Relaxed structures from a DFT study of these cases:
- atomic Cl on the stepped Ru(10-15) surface; 1.0 Cl atoms/nm²
- subsurface interstitial Cl under the stepped Ru(10-15) surface; 1.0 Cl atoms/nm²

They can include metastable forms, forms that only their symmetry keeps from distorting, and reference structures, such as a clean host or a free molecule. Many lattices were held, and may come from another functional. Learned potentials proposed many of the starting structures, and made any amorphous part.

A slab (1 Cl and 78 Ru atoms), relaxed in rev-vdW-DF2 with the first 21 atoms held:
79
Lattice="12.5576 0 0 -0.8766 8.0795 0 0 0 23.3" pbc="T T F"
Ru 1.042 0.113 5.5
Ru 0.75 2.806 5.5
Ru 0.458 5.499 5.5
Ru 6.737 2.093 5.634
Ru 6.444 4.787 5.634
Ru 6.152 7.48 5.634
Ru 11.262 1.222 6.303
Ru 10.97 3.915 6.303
Ru 10.678 6.608 6.303
Ru 4.691 0.509 6.437
Ru 4.399 3.202 6.437
Ru 4.107 5.895 6.437
Ru 8.925 2.331 7.106
Ru 8.632 5.024 7.106
Ru 8.34 7.717 7.106
Ru 2.354 1.618 7.24
Ru 2.061 4.311 7.24
Ru 1.769 7.004 7.24
Ru 6.879 0.746 7.909
Ru 6.587 3.439 7.909
Ru 6.295 6.133 7.909
Ru 0.292 0.03 7.95
Ru -0.001 2.724 7.95
Ru -0.292 5.415 7.95
Ru 4.536 1.854 8.659
Ru 4.243 4.547 8.66
Ru 3.952 7.241 8.66
Ru 10.531 1.145 8.792
Ru 10.238 3.836 8.795
Ru 9.947 6.529 8.792
Ru 2.494 0.27 9.493
Ru 2.204 2.963 9.494
Ru 1.911 5.658 9.494
Ru 8.193 2.253 9.611
Ru 7.901 4.944 9.611
Ru 7.607 7.638 9.613
Ru 0.144 1.378 10.258
Ru -0.143 4.071 10.267
Ru -0.44 6.762 10.258
Ru 6.145 0.666 10.426
Ru 5.855 3.359 10.428
Ru 5.56 6.051 10.427
Ru 10.376 2.487 11.09
Ru 10.085 5.184 11.09
Ru 9.775 7.873 11.075
Ru 3.797 1.773 11.23
Ru 3.504 4.467 11.228
Ru 3.213 7.16 11.23
Ru 8.339 0.905 11.902
Ru 8.051 3.598 11.906
Ru 7.756 6.291 11.903
Ru 1.753 0.189 12.029
Ru 1.462 2.877 12.018
Ru 1.168 5.581 12.019
Ru 6.011 2.014 12.694
Ru 5.716 4.706 12.695
Ru 5.427 7.403 12.693
Ru 11.979 1.298 12.824
Ru 11.702 3.997 12.842
Ru 11.394 6.692 12.824
Ru 3.937 0.425 13.53
Ru 3.639 3.113 13.533
Ru 3.345 5.816 13.533
Ru 9.637 2.405 13.621
Ru 9.344 5.105 13.621
Ru 9.049 7.795 13.636
Ru 1.547 1.537 14.239
Ru 1.327 4.23 14.212
Ru 0.965 6.91 14.239
Ru 7.566 0.819 14.361
Ru 7.269 3.514 14.363
Ru 6.979 6.205 14.36
Ru 11.907 2.67 15.016
Ru 11.617 5.337 15.017
Ru 11.275 8.038 14.973
Ru 5.333 1.941 15.114
Ru 5.038 4.631 15.116
Ru 4.748 7.324 15.112
Cl 11.411 3.965 16.957

A slab (1 Cl and 78 Ru atoms), relaxed in rev-vdW-DF2 with the first 21 atoms held:
79
Lattice="12.5576 0 0 -0.8766 8.0795 0 0 0 23.3" pbc="T T F"
Ru 1.042 0.113 5.5
Ru 0.75 2.806 5.5
Ru 0.458 5.499 5.5
Ru 6.737 2.093 5.634
Ru 6.444 4.787 5.634
Ru 6.152 7.48 5.634
Ru 11.262 1.222 6.303
Ru 10.97 3.915 6.303
Ru 10.678 6.608 6.303
Ru 4.691 0.509 6.437
Ru 4.399 3.202 6.437
Ru 4.107 5.895 6.437
Ru 8.925 2.331 7.106
Ru 8.632 5.024 7.106
Ru 8.34 7.717 7.106
Ru 2.354 1.618 7.24
Ru 2.061 4.311 7.24
Ru 1.769 7.004 7.24
Ru 6.879 0.746 7.909
Ru 6.587 3.439 7.909
Ru 6.295 6.133 7.909
Ru 0.294 0.03 7.95
Ru 0.001 2.723 7.95
Ru -0.291 5.417 7.95
Ru 4.538 1.854 8.659
Ru 4.245 4.548 8.66
Ru 3.952 7.24 8.66
Ru 10.53 1.143 8.793
Ru 10.238 3.837 8.794
Ru 9.946 6.53 8.794
Ru 2.499 0.269 9.495
Ru 2.206 2.965 9.495
Ru 1.914 5.657 9.493
Ru 8.194 2.252 9.612
Ru 7.899 4.948 9.613
Ru 7.608 7.636 9.613
Ru 0.147 1.378 10.256
Ru -0.145 4.071 10.254
Ru -0.437 6.763 10.254
Ru 6.146 0.664 10.432
Ru 5.854 3.361 10.431
Ru 5.566 6.053 10.433
Ru 10.376 2.489 11.09
Ru 10.079 5.181 11.093
Ru 9.787 7.877 11.093
Ru 3.796 1.773 11.225
Ru 3.508 4.467 11.234
Ru 3.215 7.16 11.235
Ru 8.343 0.904 11.899
Ru 8.05 3.6 11.9
Ru 7.767 6.292 11.921
Ru 1.753 0.189 12.013
Ru 1.462 2.883 12.014
Ru 1.171 5.576 12.015
Ru 6.006 2.014 12.691
Ru 5.721 4.701 12.69
Ru 5.428 7.407 12.69
Ru 11.985 1.304 12.819
Ru 11.694 3.998 12.82
Ru 11.4 6.689 12.819
Ru 3.922 0.438 13.536
Ru 3.634 3.106 13.537
Ru 3.33 5.81 13.528
Ru 9.348 5.099 13.639
Ru 9.052 7.799 13.643
Ru 9.629 2.409 13.651
Ru 1.567 1.532 14.235
Ru 1.28 4.225 14.23
Ru 0.986 6.917 14.229
Ru 7.579 0.854 14.351
Ru 7.291 3.483 14.352
Ru 6.994 6.208 14.371
Ru 11.879 2.656 14.967
Ru 11.592 5.349 14.97
Ru 11.296 8.043 14.967
Ru 5.332 1.939 15.107
Ru 5 4.613 15.111
Ru 4.703 7.337 15.11
Cl 6.087 6.111 16.726

A slab (1 Cl and 78 Ru atoms), relaxed in rev-vdW-DF2 with the first 21 atoms held:
79
Lattice="12.5576 0 0 -0.8766 8.0795 0 0 0 23.3" pbc="T T F"
Ru 1.042 0.113 5.5
Ru 0.75 2.806 5.5
Ru 0.458 5.499 5.5
Ru 6.737 2.093 5.634
Ru 6.444 4.787 5.634
Ru 6.152 7.48 5.634
Ru 11.262 1.222 6.303
Ru 10.97 3.915 6.303
Ru 10.678 6.608 6.303
Ru 4.691 0.509 6.437
Ru 4.399 3.202 6.437
Ru 4.107 5.895 6.437
Ru 8.925 2.331 7.106
Ru 8.632 5.024 7.106
Ru 8.34 7.717 7.106
Ru 2.354 1.618 7.24
Ru 2.061 4.311 7.24
Ru 1.769 7.004 7.24
Ru 6.879 0.746 7.909
Ru 6.587 3.439 7.909
Ru 6.295 6.133 7.909
Ru -0.291 5.416 7.95
Ru 0.292 0.03 7.95
Ru 0 2.724 7.95
Ru 4.535 1.854 8.66
Ru 4.244 4.547 8.661
Ru 3.951 7.24 8.659
Ru 10.531 1.144 8.791
Ru 10.237 3.839 8.792
Ru 9.945 6.527 8.792
Ru 2.493 0.269 9.493
Ru 2.201 2.964 9.493
Ru 1.911 5.657 9.497
Ru 8.194 2.25 9.611
Ru 7.903 4.945 9.615
Ru 7.608 7.639 9.612
Ru 0.149 1.378 10.252
Ru -0.146 4.071 10.259
Ru -0.438 6.763 10.258
Ru 6.146 0.666 10.427
Ru 5.854 3.359 10.427
Ru 5.558 6.052 10.426
Ru 10.373 2.49 11.092
Ru 10.08 5.181 11.099
Ru 9.789 7.873 11.092
Ru 3.799 1.773 11.233
Ru 3.504 4.464 11.231
Ru 3.211 7.16 11.23
Ru 8.344 0.906 11.899
Ru 8.049 3.598 11.895
Ru 7.755 6.289 11.895
Ru 1.758 0.195 12.031
Ru 1.467 2.878 12.032
Ru 1.175 5.576 12.022
Ru 6.007 2.014 12.694
Ru 5.718 4.707 12.694
Ru 5.424 7.4 12.693
Ru 11.982 1.303 12.809
Ru 11.688 3.985 12.815
Ru 11.393 6.698 12.813
Ru 3.929 0.422 13.535
Ru 3.636 3.12 13.534
Ru 3.364 5.813 13.517
Ru 9.628 2.407 13.648
Ru 9.043 7.795 13.648
Ru 9.324 5.099 13.671
Ru 1.557 1.53 14.231
Ru 1.277 4.213 14.245
Ru 0.981 6.93 14.244
Ru 7.56 0.819 14.358
Ru 7.271 3.514 14.361
Ru 6.981 6.205 14.363
Ru 11.505 5.338 14.949
Ru 11.859 2.608 14.965
Ru 11.262 8.078 14.964
Ru 5.324 1.936 15.113
Ru 5.04 4.632 15.114
Ru 4.748 7.325 15.114
Cl 0.93 5.554 16.377

A slab (1 Cl and 78 Ru atoms), relaxed in rev-vdW-DF2 with the first 21 atoms held:
79
Lattice="12.5576 0 0 -0.8766 8.0795 0 0 0 23.3" pbc="T T F"
Ru 1.042 0.113 5.5
Ru 0.75 2.806 5.5
Ru 0.458 5.499 5.5
Ru 6.737 2.093 5.634
Ru 6.444 4.787 5.634
Ru 6.152 7.48 5.634
Ru 11.262 1.222 6.303
Ru 10.97 3.915 6.303
Ru 10.678 6.608 6.303
Ru 4.691 0.509 6.437
Ru 4.399 3.202 6.437
Ru 4.107 5.895 6.437
Ru 8.925 2.331 7.106
Ru 8.632 5.024 7.106
Ru 8.34 7.717 7.106
Ru 2.354 1.618 7.24
Ru 2.061 4.311 7.24
Ru 1.769 7.004 7.24
Ru 6.879 0.746 7.909
Ru 6.587 3.439 7.909
Ru 6.295 6.133 7.909
Ru 0.291 0.032 7.949
Ru -0.003 2.721 7.948
Ru -0.297 5.416 7.946
Ru 4.529 1.854 8.652
Ru 4.248 4.547 8.658
Ru 3.956 7.243 8.659
Ru 10.533 1.143 8.796
Ru 10.238 3.836 8.796
Ru 9.946 6.531 8.797
Ru 2.484 0.278 9.484
Ru 2.193 2.955 9.483
Ru 1.902 5.657 9.49
Ru 8.2 2.251 9.617
Ru 7.902 4.945 9.611
Ru 7.61 7.64 9.611
Ru 0.158 1.378 10.259
Ru -0.15 4.065 10.258
Ru -0.443 6.77 10.258
Ru 6.15 0.673 10.429
Ru 5.859 3.355 10.43
Ru 5.564 6.054 10.446
Ru 10.38 2.49 11.094
Ru 10.077 5.18 11.08
Ru 9.791 7.876 11.094
Ru 3.796 1.774 11.247
Ru 3.539 4.404 11.173
Ru 3.23 7.229 11.174
Ru 8.341 0.896 11.907
Ru 8.044 3.61 11.902
Ru 7.761 6.291 11.909
Ru 1.759 0.181 12.048
Ru 1.465 2.894 12.049
Ru 1.092 5.569 12.019
Ru 6.02 2.017 12.737
Ru 5.765 4.69 12.72
Ru 5.467 7.43 12.722
Ru 11.985 1.302 12.822
Ru 11.681 3.995 12.823
Ru 11.389 6.688 12.823
Cl 3.195 5.794 13.018
Ru 3.93 0.518 13.58
Ru 9.616 2.401 13.644
Ru 3.656 3.031 13.577
Ru 9.335 5.105 13.652
Ru 9.039 7.794 13.654
Ru 1.579 1.533 14.255
Ru 7.638 0.84 14.384
Ru 7.348 3.513 14.382
Ru 1.193 4.109 14.359
Ru 6.997 6.209 14.377
Ru 0.882 7.015 14.356
Ru 11.837 2.629 14.981
Ru 11.508 5.34 14.986
Ru 11.252 8.053 14.983
Ru 5.392 1.946 15.176
Ru 5.082 4.564 15.167
Ru 4.774 7.406 15.17
Ru 2.858 5.763 15.274

A slab (1 Cl and 78 Ru atoms), relaxed in rev-vdW-DF2 with the first 21 atoms held:
79
Lattice="12.5576 0 0 -0.8766 8.0795 0 0 0 23.3" pbc="T T F"
Ru 1.042 0.113 5.5
Ru 0.75 2.806 5.5
Ru 0.458 5.499 5.5
Ru 6.737 2.093 5.634
Ru 6.444 4.787 5.634
Ru 6.152 7.48 5.634
Ru 11.262 1.222 6.303
Ru 10.97 3.915 6.303
Ru 10.678 6.608 6.303
Ru 4.691 0.509 6.437
Ru 4.399 3.202 6.437
Ru 4.107 5.895 6.437
Ru 8.925 2.331 7.106
Ru 8.632 5.024 7.106
Ru 8.34 7.717 7.106
Ru 2.354 1.618 7.24
Ru 2.061 4.311 7.24
Ru 1.769 7.004 7.24
Ru 6.879 0.746 7.909
Ru 6.587 3.439 7.909
Ru 6.295 6.133 7.909
Ru 0.237 0.031 7.954
Ru -0.005 2.722 7.962
Ru -0.345 5.407 7.955
Ru 4.13 7.26 8.506
Ru 4.53 1.848 8.704
Ru 4.236 4.553 8.705
Ru 10.508 1.15 8.811
Ru 10.216 3.829 8.81
Ru 9.929 6.526 8.806
Ru 2.284 0.459 9.451
Ru 1.747 5.427 9.45
Ru 8.156 2.239 9.645
Ru 2.262 2.97 9.562
Ru 7.871 4.951 9.644
Ru 7.589 7.636 9.65
Cl 2.808 7.117 10.135
Ru 0.091 1.377 10.32
Ru -0.201 4.061 10.319
Ru -0.459 6.763 10.289
Ru 6.17 0.67 10.531
Ru 5.839 3.359 10.499
Ru 5.585 6.056 10.529
Ru 10.338 2.495 11.126
Ru 10.08 5.172 11.109
Ru 9.784 7.878 11.116
Ru 3.781 1.789 11.378
Ru 3.493 4.451 11.375
Ru 8.028 3.597 11.943
Ru 8.363 0.916 11.965
Ru 7.782 6.283 11.961
Ru 1.743 0.197 12.128
Ru 1.466 2.884 12.104
Ru 1.162 5.569 12.129
Ru 3.4 7.179 12.108
Ru 6.015 1.999 12.829
Ru 5.721 4.725 12.827
Ru 11.968 1.305 12.865
Ru 11.684 3.994 12.868
Ru 11.399 6.688 12.869
Ru 5.654 7.424 12.884
Ru 9.634 2.422 13.691
Ru 3.674 3.125 13.658
Ru 9.36 5.092 13.672
Ru 9.063 7.792 13.694
Ru 3.869 0.576 14.018
Ru 3.316 5.656 14.021
Ru 1.517 1.543 14.345
Ru 1.225 4.204 14.349
Ru 0.952 6.916 14.348
Ru 7.348 3.524 14.436
Ru 7.663 0.861 14.501
Ru 7.092 6.191 14.497
Ru 11.819 2.645 15.032
Ru 11.548 5.344 15.026
Ru 11.261 8.041 15.026
Ru 5.472 1.971 15.316
Ru 5.183 4.637 15.315
Ru 4.845 7.337 15.294

A slab (1 Cl and 78 Ru atoms), relaxed in rev-vdW-DF2 with the first 21 atoms held:
79
Lattice="12.5576 0 0 -0.8766 8.0795 0 0 0 23.3" pbc="T T F"
Ru 1.042 0.113 5.5
Ru 0.75 2.806 5.5
Ru 0.458 5.499 5.5
Ru 6.737 2.093 5.634
Ru 6.444 4.787 5.634
Ru 6.152 7.48 5.634
Ru 11.262 1.222 6.303
Ru 10.97 3.915 6.303
Ru 10.678 6.608 6.303
Ru 4.691 0.509 6.437
Ru 4.399 3.202 6.437
Ru 4.107 5.895 6.437
Ru 8.925 2.331 7.106
Ru 8.632 5.024 7.106
Ru 8.34 7.717 7.106
Ru 2.354 1.618 7.24
Ru 2.061 4.311 7.24
Ru 1.769 7.004 7.24
Ru 6.879 0.746 7.909
Ru 6.587 3.439 7.909
Ru 6.295 6.133 7.909
Ru 0.303 0.032 7.954
Ru -0.008 2.724 7.972
Ru -0.281 5.418 7.955
Ru 9.825 6.517 8.535
Ru 4.552 1.871 8.671
Ru 4.27 4.542 8.677
Ru 3.973 7.239 8.678
Ru 10.51 1.151 8.828
Ru 10.222 3.824 8.827
Ru 2.558 0.331 9.498
Ru 2.208 2.964 9.522
Ru 1.987 5.608 9.504
Ru 8.203 2.253 9.653
Ru 7.909 4.939 9.666
Ru 7.614 7.646 9.667
Ru 0.147 1.366 10.321
Ru -0.147 4.082 10.322
Ru -0.011 6.81 10.355
Ru 6.128 0.667 10.451
Ru 5.852 3.357 10.455
Ru 5.573 6.052 10.468
Cl 10.482 6.599 10.507
Ru 10.437 2.497 11.122
Ru 3.813 1.787 11.268
Ru 3.535 4.459 11.272
Ru 3.238 7.161 11.278
Ru 10.498 0.094 11.541
Ru 9.986 4.861 11.523
Ru 8.21 0.903 11.984
Ru 7.932 3.575 11.992
Ru 7.752 6.292 12.026
Ru 1.817 0.249 12.134
Ru 1.47 2.884 12.113
Ru 1.246 5.532 12.134
Ru 5.96 2.009 12.788
Ru 5.707 4.698 12.768
Ru 5.415 7.406 12.765
Ru 11.426 6.689 12.938
Ru 12.07 1.374 12.992
Ru 11.783 3.945 12.992
Ru 3.939 0.427 13.591
Ru 3.639 3.124 13.599
Ru 3.356 5.81 13.592
Ru 9.642 2.404 13.738
Ru 9.289 5.087 13.959
Ru 8.997 7.79 13.975
Ru 1.016 6.922 14.326
Ru 1.622 1.535 14.378
Ru 1.325 4.235 14.377
Ru 7.517 0.817 14.469
Ru 7.227 3.503 14.468
Ru 6.943 6.201 14.477
Ru 11.899 2.657 15.136
Ru 11.6 5.363 15.085
Ru 11.312 8.026 15.082
Ru 5.28 1.934 15.212
Ru 4.994 4.632 15.201
Ru 4.707 7.315 15.2

A slab (1 Cl and 78 Ru atoms), relaxed in rev-vdW-DF2 with the first 21 atoms held:
79
Lattice="12.5576 0 0 -0.8766 8.0795 0 0 0 23.3" pbc="T T F"
Ru 1.042 0.113 5.5
Ru 0.75 2.806 5.5
Ru 0.458 5.499 5.5
Ru 6.737 2.093 5.634
Ru 6.444 4.787 5.634
Ru 6.152 7.48 5.634
Ru 11.262 1.222 6.303
Ru 10.97 3.915 6.303
Ru 10.678 6.608 6.303
Ru 4.691 0.509 6.437
Ru 4.399 3.202 6.437
Ru 4.107 5.895 6.437
Ru 8.925 2.331 7.106
Ru 8.632 5.024 7.106
Ru 8.34 7.717 7.106
Ru 2.354 1.618 7.24
Ru 2.061 4.311 7.24
Ru 1.769 7.004 7.24
Ru 6.879 0.746 7.909
Ru 6.587 3.439 7.909
Ru 6.295 6.133 7.909
Ru 0.271 0.035 7.952
Ru -0.009 2.724 7.961
Ru -0.311 5.41 7.954
Ru 3.989 7.245 8.645
Ru 4.535 1.858 8.683
Ru 4.246 4.544 8.682
Ru 10.51 1.146 8.809
Ru 10.224 3.829 8.811
Ru 9.889 6.523 8.777
Ru 2.509 0.409 9.43
Ru 1.959 5.523 9.431
Ru 2.214 2.964 9.531
Ru 8.198 2.259 9.63
Ru 7.905 4.937 9.631
Ru 7.606 7.64 9.637
Ru 0.094 1.406 10.29
Ru -0.186 4.037 10.289
Ru -0.647 6.745 10.279
Ru 6.177 0.689 10.448
Ru 5.599 6.039 10.443
Ru 5.847 3.357 10.454
Cl 1.44 6.969 11.001
Ru 10.335 2.486 11.135
Ru 10.061 5.174 11.139
Ru 9.765 7.874 11.138
Ru 3.793 1.813 11.31
Ru 3.511 4.427 11.31
Ru 3.528 7.193 11.277
Ru 8.319 0.913 11.946
Ru 8.011 3.59 11.938
Ru 7.742 6.283 11.943
Ru 1.408 2.878 12.084
Ru 1.593 0.407 12.292
Ru 1.062 5.331 12.291
Ru 5.988 2.014 12.755
Ru 5.698 4.703 12.752
Ru 5.468 7.403 12.791
Ru 11.899 1.325 12.927
Ru 11.62 3.952 12.924
Ru 11.339 6.682 12.936
Ru 3.906 0.427 13.627
Ru 3.596 3.114 13.629
Ru 3.322 5.802 13.626
Ru 9.554 2.404 13.728
Ru 9.291 5.089 13.699
Ru 9.002 7.791 13.692
Ru 7.548 0.837 14.438
Ru 7.238 3.512 14.425
Ru 6.98 6.185 14.43
Ru 0.92 6.91 14.394
Ru 1.493 1.543 14.456
Ru 1.208 4.199 14.457
Ru 11.725 2.637 15.112
Ru 11.508 5.328 15.079
Ru 11.219 8.038 15.082
Ru 5.303 1.935 15.18
Ru 5.017 4.63 15.179
Ru 4.736 7.323 15.187

A slab (1 Cl and 78 Ru atoms), relaxed in rev-vdW-DF2 with the first 21 atoms held:
79
Lattice="12.5576 0 0 -0.8766 8.0795 0 0 0 23.3" pbc="T T F"
Ru 1.042 0.113 5.5
Ru 0.75 2.806 5.5
Ru 0.458 5.499 5.5
Ru 6.737 2.093 5.634
Ru 6.444 4.787 5.634
Ru 6.152 7.48 5.634
Ru 11.262 1.222 6.303
Ru 10.97 3.915 6.303
Ru 10.678 6.608 6.303
Ru 4.691 0.509 6.437
Ru 4.399 3.202 6.437
Ru 4.107 5.895 6.437
Ru 8.925 2.331 7.106
Ru 8.632 5.024 7.106
Ru 8.34 7.717 7.106
Ru 2.354 1.618 7.24
Ru 2.061 4.311 7.24
Ru 1.769 7.004 7.24
Ru 6.879 0.746 7.909
Ru 6.587 3.439 7.909
Ru 6.295 6.133 7.909
Ru 0.312 0.039 7.965
Ru 0.014 2.724 7.959
Ru -0.271 5.415 7.965
Ru 4.536 1.853 8.678
Ru 4.242 4.547 8.67
Ru 10.088 6.545 8.695
Ru 3.948 7.242 8.668
Ru 10.539 1.177 8.799
Ru 10.254 3.804 8.799
Ru 2.503 0.277 9.518
Ru 2.232 2.968 9.509
Ru 1.923 5.65 9.52
Ru 7.789 4.781 9.631
Ru 7.462 7.773 9.63
Ru 8.185 2.25 9.66
Ru 0.191 1.398 10.279
Ru -0.098 4.061 10.282
Ru -0.364 6.773 10.298
Ru 6.119 0.668 10.471
Ru 5.83 3.352 10.471
Ru 5.49 6.044 10.482
Cl 8.906 6.417 10.531
Ru 10.364 2.49 11.148
Ru 10.829 0.047 11.22
Ru 10.295 4.973 11.223
Ru 3.775 1.768 11.278
Ru 3.499 4.459 11.267
Ru 3.198 7.166 11.264
Ru 8.321 0.942 12.005
Ru 8.039 3.559 12.004
Ru 1.755 0.196 12.078
Ru 1.47 2.885 12.077
Ru 1.178 5.57 12.08
Ru 7.558 6.269 12.184
Ru 5.982 2.012 12.763
Ru 5.667 4.692 12.784
Ru 5.374 7.407 12.783
Ru 11.42 6.69 12.913
Ru 12.029 1.339 12.968
Ru 11.748 3.968 12.967
Ru 3.903 0.425 13.581
Ru 3.615 3.116 13.589
Ru 3.331 5.815 13.585
Ru 9.63 2.408 13.749
Ru 9.326 5.078 13.794
Ru 9.03 7.814 13.787
Ru 1.592 1.534 14.327
Ru 1.307 4.231 14.325
Ru 0.989 6.92 14.301
Ru 7.539 0.821 14.453
Ru 7.247 3.508 14.453
Ru 6.93 6.2 14.552
Ru 11.874 2.656 15.104
Ru 11.596 5.357 15.066
Ru 11.309 8.031 15.067
Ru 5.279 1.932 15.182
Ru 4.971 4.603 15.21
Ru 4.672 7.343 15.208

A slab (1 Cl and 78 Ru atoms), relaxed in rev-vdW-DF2 with the first 21 atoms held:
79
Lattice="12.5576 0 0 -0.8766 8.0795 0 0 0 23.3" pbc="T T F"
Ru 1.042 0.113 5.5
Ru 0.75 2.806 5.5
Ru 0.458 5.499 5.5
Ru 6.737 2.093 5.634
Ru 6.444 4.787 5.634
Ru 6.152 7.48 5.634
Ru 11.262 1.222 6.303
Ru 10.97 3.915 6.303
Ru 10.678 6.608 6.303
Ru 4.691 0.509 6.437
Ru 4.399 3.202 6.437
Ru 4.107 5.895 6.437
Ru 8.925 2.331 7.106
Ru 8.632 5.024 7.106
Ru 8.34 7.717 7.106
Ru 2.354 1.618 7.24
Ru 2.061 4.311 7.24
Ru 1.769 7.004 7.24
Ru 6.879 0.746 7.909
Ru 6.587 3.439 7.909
Ru 6.295 6.133 7.909
Ru 0.297 0.031 7.944
Ru 0.003 2.735 7.943
Ru -0.288 5.407 7.946
Ru 4.532 1.854 8.662
Ru 4.247 4.548 8.659
Ru 3.951 7.238 8.663
Ru 10.508 1.178 8.768
Ru 10.234 3.836 8.791
Ru 9.924 6.49 8.767
Ru 2.503 0.271 9.498
Ru 2.207 2.962 9.501
Ru 1.91 5.655 9.503
Ru 8.183 2.242 9.631
Ru 7.892 4.954 9.636
Ru 7.589 7.632 9.612
Ru 0.199 1.428 10.241
Ru -0.389 6.726 10.239
Ru -0.146 4.069 10.273
Ru 6.124 0.662 10.423
Ru 5.832 3.354 10.423
Ru 5.552 6.051 10.441
Cl 10.154 7.929 10.77
Ru 10.331 2.556 11.102
Ru 10.069 5.09 11.114
Ru 3.793 1.768 11.241
Ru 3.508 4.467 11.237
Ru 3.204 7.156 11.242
Ru 8.292 0.91 11.926
Ru 8.02 3.593 11.921
Ru 7.729 6.278 11.936
Ru 1.741 0.182 12.041
Ru 1.475 2.888 12.036
Ru 1.167 5.572 12.042
Ru 6.001 2.002 12.717
Ru 5.721 4.714 12.706
Ru 5.417 7.4 12.707
Ru 11.691 3.979 12.848
Ru 11.963 1.324 12.882
Ru 11.385 6.678 12.878
Ru 3.642 3.111 13.536
Ru 3.333 5.812 13.545
Ru 3.911 0.415 13.554
Ru 9.63 2.391 13.631
Ru 9.349 5.036 13.667
Ru 9.03 7.85 13.731
Ru 1.585 1.548 14.249
Ru 0.977 6.908 14.25
Ru 1.296 4.21 14.252
Ru 7.542 0.824 14.393
Ru 7.237 3.496 14.399
Ru 6.961 6.197 14.453
Ru 11.938 2.651 15.014
Ru 11.51 5.364 15.02
Ru 11.234 8.014 15.021
Ru 5.295 1.93 15.136
Ru 5.011 4.624 15.13
Ru 4.722 7.314 15.134
Ru 9.294 6.448 15.712

A slab (1 Cl and 78 Ru atoms), relaxed in rev-vdW-DF2 with the first 21 atoms held:
79
Lattice="12.5576 0 0 -0.8766 8.0795 0 0 0 23.3" pbc="T T F"
Ru 1.042 0.113 5.5
Ru 0.75 2.806 5.5
Ru 0.458 5.499 5.5
Ru 6.737 2.093 5.634
Ru 6.444 4.787 5.634
Ru 6.152 7.48 5.634
Ru 11.262 1.222 6.303
Ru 10.97 3.915 6.303
Ru 10.678 6.608 6.303
Ru 4.691 0.509 6.437
Ru 4.399 3.202 6.437
Ru 4.107 5.895 6.437
Ru 8.925 2.331 7.106
Ru 8.632 5.024 7.106
Ru 8.34 7.717 7.106
Ru 2.354 1.618 7.24
Ru 2.061 4.311 7.24
Ru 1.769 7.004 7.24
Ru 6.879 0.746 7.909
Ru 6.587 3.439 7.909
Ru 6.295 6.133 7.909
Ru 0.289 0.03 7.95
Ru -0.002 2.722 7.949
Ru -0.294 5.416 7.949
Ru 4.537 1.853 8.656
Ru 4.243 4.548 8.653
Ru 3.952 7.242 8.654
Ru 10.53 1.144 8.798
Ru 10.236 3.837 8.795
Ru 9.946 6.53 8.798
Ru 2.493 0.27 9.493
Ru 2.198 2.963 9.491
Ru 1.905 5.657 9.49
Ru 8.193 2.253 9.614
Ru 7.902 4.946 9.618
Ru 7.608 7.637 9.615
Ru 0.146 1.379 10.259
Ru -0.144 4.07 10.263
Ru -0.437 6.762 10.26
Ru 6.149 0.666 10.426
Ru 5.853 3.36 10.424
Ru 5.56 6.052 10.424
Ru 10.372 2.494 11.094
Ru 10.084 5.179 11.096
Ru 9.784 7.873 11.096
Ru 3.799 1.772 11.225
Ru 3.505 4.467 11.216
Ru 3.214 7.16 11.224
Ru 8.349 0.907 11.903
Ru 8.046 3.597 11.911
Ru 7.755 6.289 11.912
Ru 1.754 0.189 12.027
Ru 1.46 2.883 12.025
Ru 1.168 5.575 12.026
Ru 6.014 2.015 12.69
Ru 5.704 4.705 12.703
Ru 5.428 7.401 12.689
Ru 11.978 1.304 12.825
Ru 11.699 3.997 12.839
Ru 11.395 6.686 12.825
Ru 3.927 0.423 13.516
Ru 3.642 3.098 13.478
Ru 3.348 5.832 13.476
Ru 9.048 7.799 13.647
Ru 9.648 2.409 13.65
Ru 9.342 5.096 13.654
Ru 1.573 1.515 14.23
Ru 0.981 6.933 14.232
Ru 1.325 4.23 14.28
Ru 7.556 0.817 14.359
Ru 7.247 3.527 14.368
Ru 6.959 6.187 14.368
Ru 11.866 2.636 14.979
Ru 11.567 5.359 14.979
Ru 11.299 8.043 14.975
Ru 5.329 1.921 15.106
Ru 4.743 7.342 15.107
Ru 4.971 4.623 15.15
Cl 2.823 4.402 16.31
